Calculated properties

beta-Ga$_2$O$_3$ was studied in PET-MAD-S 1.6 (machine-learned potential), where its average κ$_L$ at 300 K equals 16.50 W m⁻¹ K⁻¹ and its average κ$_L$ at 300 K (isotopically pure) equals 16.67 W m⁻¹ K⁻¹. As measured, Ga2O3 (C2/m) has a thermal conductivity of 21 W/(m K) (β). Within PBEsol, LaScCu2O4 (space group P-3m1) is found to have a static dielectric constant ε$_0$ of 24.1. Within PBEsol, rhombohedral ordered ZnS$_{0.4}$Se$_{0.4}$Te$_{0.2}$ (space group R3m) (+1.5% biaxial strain in the (10-10) plane) (remark: without LO-TO splitting) is found to have a highest optical phonon frequency at Γ of 317 cm^-1. Within r²SCAN, 2H delafossite YCuO$_2$ is found to have an optical absorption threshold at 10 per micron of 3.142 eV, a reflectance R at λ = 589 nm of 15.77 %, a real refractive index (589 nm) of 2.317, an imaginary part of the refractive index at 589 nm of 0.000 and a real refractive index (193 nm) of 2.077. Within PBEsol, trigonal K$_6$O$_2$S (space group P$\bar{3}$1m) is found to have a volume of 30.0 Å³/atom. Cr2Mn3Al (space group P4/mmm) (-1.5% biaxial strain in the (001) plane) was studied in PBEsol, where its density of states within about 0.2 eV of the Fermi energy equals 0.690 states/eV per atom, its ΔE vs. the undeformed cell equals 8.543 meV per atom and its average in-plane stress (tensile positive) equals -8.165 GPa. Within BEEF-vdW, tetragonal NiCuAl$_2$ (space group P4/mmm) (remark: without LO-TO splitting) is found to have a highest optical phonon frequency at Γ of 334 cm^-1. hexagonal BaNiAs (space group P$\bar{6}$m2) was studied in HSE06, where its bulk modulus K equals 65 GPa. CdAl2Se3Te (space group P1) was studied in LDA (remark: doubtful), where its direction-averaged hole mass m$_h$ (harmonic mean) equals 1.153 m0. Within HSE06, trigonal LiSrCuCl$_6$ (space group P312) is found to have a highest phonon frequency at q = 0 for the cell used in the calculation of 275.4 cm^-1 and a maximum local spin moment of 0.854 Bohr magnetons. Cu3Sn (space group I4/mmm) was studied in LDA (remark: doubtful), where its mean Fermi speed equals 9.716 10⁵ m/s. Ta2W3C2N3 (space group P3m1) was studied in PET-OMAD-S (machine-learned potential), where its lowest Γ-point phonon frequency excluding acoustic modes (imaginary reported as negative) equals 71.59 cm^-1. Within vdW-DF3-opt1, tetragonal LiYTe$_2$ (space group P4/mmm) is found to have a density of states within about 0.2 eV of the Fermi energy of 0.222 states/eV per atom and a mean Fermi speed of 2.913 10⁵ m/s. hexagonal TiNi$_6$P$_4$ (space group P$\bar{6}$m2) was studied in SevenNet-l3i5 (machine-learned potential), where its lowest Γ-point phonon frequency excluding acoustic modes (imaginary reported as negative) equals 75.23 cm^-1. orthorhombic Ti$_7$Cr (space group Cmmm) was studied in r²SCAN (remark: without LO-TO splitting), where its highest optical phonon frequency at Γ equals 273 cm^-1. Within r²SCAN, trigonal NiCu$_3$Ag$_2$ (space group P$\bar{3}$m1) (-1% uniaxial strain along [0001]) is found to have a volume of 13.3 Å³/atom.